Calculated properties

| Crystal | Symmetry | Method | Result |
|---|---|---|---|
| Fe2Ni6Ir | C2/m | r²SCAN | mean Fe Bader volume 10.1 Å3; mean Ni Bader volume 10.9 Å3; mean Ir Bader volume 16.6 Å3 |
| Ba4LaIr3O12 | C2/m | r²SCAN | hole effective mass along [100] 2.3 m_0; hole effective mass along [010] 2.7 m_0; out-of-plane hole effective mass (⊥ ab) 29 m_0 |
| ZrInCuTe$_{3}$ | Pnma | r2SCAN+rVV10 | average volume per atom 28 Å3/atom |
| Hf2ZrIr2In3 | Amm2 | r²SCAN | elastic stiffness C11 170 GPa; elastic stiffness C12 108 GPa; elastic stiffness C13 108 GPa; elastic stiffness C22 226 GPa; elastic stiffness C23 112 GPa; elastic stiffness C33 229 GPa |